[r2SCAN meta-GGA] MoMn8Ru3 [P3m1]: formation energy from the elements = 0.08 eV per atom